| compound | symmetry | case | theory | remark | result | measured |
|---|---|---|---|---|---|---|
| trigonal SnSiC | P3̄m1, no. 164 | - | HSE06 | doubtful | calculated bandgap 0.34 eV | - |
| IrAlF6 | R-3 | - | HISS | without LO-TO splitting | highest optical phonon frequency at Γ 705 cm⁻¹ | - |
| 1T-HfS₂ | P3̄m1, no. 164 | - | HSE06+D3(BJ) | - | calculated bandgap 1.85 eV | band gap = 1.96 eV |
| monoclinic V₄I₃Br₅ | Cm, no. 8 | - | LDA+U | not the ground state | max. atomic spin moment ms 2.724 μB | - |
| Ga3AlAs3Bi | R3m | - | PBEsol | - | heat of formation -0.19 eV/atom | - |
| monoclinic Y₂TaNbO₈ | P2, no. 3 | - | PBEsol | - | incompressibility 160 GPa | - |
| tetragonal Co₃CuAl₂ | P4mm, no. 99 | -1.5% (001) biaxial strain | PBEsol | without LO-TO splitting | highest optical phonon frequency at Γ 352 cm⁻¹ | - |
| orthorhombic GaAl₄PAs₄ | Imm2, no. 44 | under an applied pressure of 3 GPa | rMS-RPBEl | - | mean atomic volume 22.1 A^3/atom | - |
| tetragonal ZrCoNiSi₂ | I4̄m2, no. 119 | uniaxially strained by -2% along [001] | AM05 | - | mean atomic volume 13.2 A^3/atom | - |
| MgZn3S2Te2 | Amm2 | - | r2SCAN | - | lowest Γ-point phonon frequency excluding acoustic modes (imaginary reported as negative) 47.26 cm⁻¹ | - |
| monoclinic SnHfS₂Se₂ | C2, no. 5 | - | PBEsol | doubtful | hole conductivity effective mass (directional harmonic mean) 1.185 m_0 | - |
| trigonal EuLaZn₃In | P3m1, no. 156 | - | HSE06 | without LO-TO splitting | highest optical phonon frequency at Γ 173 cm⁻¹ | - |
| orthorhombic MgHfAg₄ | Cmmm, no. 65 | - | HSE06 | without LO-TO splitting | highest optical phonon frequency at Γ 227 cm⁻¹ | - |
| orthorhombic W₃VC₄ | Cmm2, no. 35 | - | HSE06 | - | mean atomic volume 10.0 A^3/atom | - |
| ZrVLi | P4/nmm | at 2.5 GPa | WC | - | electronic density of states near the Fermi level (within about 0.2 eV) 0.856 states/eV per atom | - |
| La3Zn2Si | Cmmm | on the lattice of La3Zn2Ga | PBEsol | - | electron-phonon resistivity at 300 K 111.8 μΩ-cm | - |